First-principles data

Formula; Space group; Case; Functional; Workfunction [eV]
Y5SiSe4; Immm; (103) surface; DFT-r2SCAN; 2.97